DFT results

compound  space group  system  method  remark  result
Ca2Cu4PtGe3  No. 21  Si atom occupying a Ge lattice site (Si_{Ge}) (4-fold site), 1 out of 9  r²SCAN  -  electronic DOS in a window of about ±0.4 eV centered on the Fermi energy 0.374 states/eV per atom
WAlO4  No. 12  Pd atom occupying an Al lattice site (Pd_{Al}), 1 out of 8  r²SCAN  -  substitution energy 7.7 eV
Na2ZnPH  No. 11  -  GGA-PBEsol  -  theoretical smallest valence-to-conduction band gap at the same k-point 1.587 eV
BaZnBiSb(100) surface  No. 139  9.1 Å thick layer  r²SCAN  -  surface energy γ 0.4 J/m²
In4Ga3AlAs8  Pm  neutral In vacancy (site 1 of 4), 32-atom cell, from the pure elements  r²SCAN  doubtful  formation energy E_f 3.7 eV
Cs4RhO4  No. 87  -  r2SCAN+D3(BJ)  not the ground state  magnetic moment 0.3 μB/atom
InGeI3  No. 63  -  TASK  -  theoretical maximum bandgap in the neighbourhood of the Fermi energy 2.242 eV; theoretical ε(lowest unoccupied) − ε(highest occupied) 2.242 eV
CaNiAsN(100) surface  No. 129  3.7 Å thick layer  rVV10  -  electronic DOS in a window of about ±0.2 eV centered on the Fermi energy 0.184 states/eV per atom